lead(IV) sulfide (PbS2) [I4/mcm, no. 140] was studied in N12 (remark: without LO-TO splitting), where its highest optical phonon frequency at Γ equals 499 cm-1.

Within AM05, Zr2VN3 [Immm] (remark: doubtful: it includes the strain energy of another functional's geometry) is found to have a formation enthalpy of -1.49 eV/atom.